Mg3HfZr12 (P4/mmm), neutral Hf interstitial, 32-atom cell, from the pure elements by GGA-PBEsol -> defect formation energy 4.07 eV
Cu7Ag3 (P4mm), (110) surface, d_slab = 3.9 Å by LDA (remark: doubtful: it includes the strain energy of another functional's geometry) -> surface energy per unit area 1.61 J/m2
SrGe2I6, neutral I vacancy (next to 3 Ge) in a sheet, 27-atom cell by GGA-PBEsol -> electron affinity (EA) 4.38 eV
B2CS (I-42d), (110) surface, d_slab = 8.8 Å by MACE-MPA-0+D3(BJ) (machine-learned potential) -> surface energy per unit area 1.10 J/m2
BeRbI3 (C2/m), neutral Xe at an interstitial site (Xe_i), periodic cell with 30 atoms by r²SCAN -> maximum host-atom displacement Δr_max 1.636 Å
NiCu (R-3m), neutral Cu vacancy, 36-atom cell, Ni-rich by r²SCAN -> defect formation energy 1.27 eV
HfS2Cl2 (C2/m), 2D sheet, number of layers: 2 by r²SCAN+D3(BJ) -> ionisation energy 6.29 eV
Sn2SrCs2Se4 (C2/m), neutral antisite Sn on the Se sublattice (SnSe) (7-fold site), periodic cell with 27 atoms by HSE -> calculated largest energy gap near the Fermi level 0.730 eV, calculated highest occupied to lowest unoccupied eigenvalue gap 0.730 eV, net spin magnetization integrated over the cell 2 Bohr magnetons, maximum spin magnetic moment on a single atom 0.651 Bohr magnetons
AlPtHf (P-62c), neutral missing Pt atom (VPt) (10-fold site), periodic cell with 36 atoms by r²SCAN -> average DOS within approximately ±0.4 eV of the Fermi level 0.393 states/eV per atom
Tl2PdCl6 (Fm-3m), substitutional Sn impurity at the Tl site (SnTl), sublattice concentration 1/8 by GGA-PBEsol -> a-axis length 9.626 Å, ΔV/V (per-atom volumes) -1.143 %
Ti2GaC (R-3m) by HISS -> average DOS within approximately ±0.4 eV of the Fermi level 0.249 states/eV per atom
KRb2At3 (P-3m1), (11-20) surface, d_slab = 10.4 Å by BEEF-vdW -> ionisation energy 5.31 eV
L12 Al3Ti, substitutional Ir impurity at the Al site (IrAl), sublattice concentration 1/24 by HSE -> substitutional energy -2.66 eV
Pt4Rh5 (I4/mmm) by r²SCAN -> a-axis length 8.199 Å, c-axis length 3.859 Å, volumetric mass density 16.58 g/cm3, average distance from each atom to its closest neighbor 2.699 Å, shortest interatomic distance 2.661 Å
LaSc2Ga2 (I4/mmm), (100) surface, 4.4 Å film by r²SCAN+SOC -> surface energy per unit area 1.18 J/m2
Hf2CoNi6, (001) film, about 12 Å thick (on the ordered crystal's own axes), with Pd for the outermost Ni by PBEsol+DMFT -> highest long-lived on-site d-electron moment in the paramagnetic (PM) phase 0.476 Bohr magnetons, largest instantaneous d-shell magnetic moment 1.474 Bohr magnetons, quasiparticle mass renormalization 1.523
Ni4Pd3Co2 (C2/m), (001) surface, d_slab = 11.0 Å by r²SCAN -> WF 4.80 eV
Mo3S3I (R-3), neutral missing I atom (VI), 28 atoms per supercell, pure elements as reference by HSE (remark: doubtful: it includes the strain energy of another functional's geometry) -> defect formation energy 2.45 eV
CuAgYLa (P4mm), substitutional Zn impurity at the Cu site (ZnCu), sublattice concentration 1/8 by r²SCAN -> average DOS within approximately ±0.4 eV of the Fermi level 0.826 states/eV per atom
AuNb (Cmme), (100) surface, d_slab = 3.6 Å by SevenNet-l3i5 (machine-learned potential) (remark: doubtful) -> surface energy per unit area 1.08 J/m2
D022 Pd3V (I4/mmm) by PBEsol+DMFT -> highest long-lived on-site d-electron moment in the paramagnetic (PM) phase 0.945 Bohr magnetons, largest instantaneous d-shell magnetic moment 2.153 Bohr magnetons
NbIr2 (I41/amd), (001) surface, 18.0 Å film by r²SCAN -> surface energy per unit area 3.02 J/m2
IrMn3 (Pm-3m) by LDA -> average DOS within approximately ±0.2 eV of the Fermi level 1.478 states/eV per atom, maximum spin magnetic moment on a single atom 0.000 Bohr magnetons [experiment: IrMn3 (phase not stated): ordered moment 2.6 μB (for Mn)]
GeS2 (P42/nmc), Cr substituting for Ge, 1 in 8 by HSE06+D3(BJ) (remark: doubtful: it includes the strain energy of another functional's geometry) -> substitutional energy 0.37 eV